- TiB (space group Pnma), +0.8% biaxial strain in the (001) plane: PBEsol longest Ti bond length in the first coordination shell 2.520 angstrom, strain perpendicular to the (001) plane -0.311 %
- orthorhombic TiSiO4 (space group No. 65): PBEsol longest Ti bond length in the first coordination shell 1.993 angstrom